First-principles data

compound	space group	functional	result
lead gallium fluoride Pb$_{5}$Ga$_{3}$F$_{19}$	I4cm	r2SCAN meta-GGA	VB1–VB2 splitting 0.12 eV
BaFH$_{3}$Mg	Cmcm	r2SCAN meta-GGA	electron effective mass 0.47 m_e
RbMg4Sb3	P4/mmm	r2SCAN+rVV10	in-plane (ab) hole effective mass 1.0 m_e; hole eff. mass (c direction) 0.37 m_e
strontium aluminum germanide Sr$_{3}$Al$_{2}$Ge$_{4}$	C2/m	r2SCAN meta-GGA	volume 24.6 A^3/atom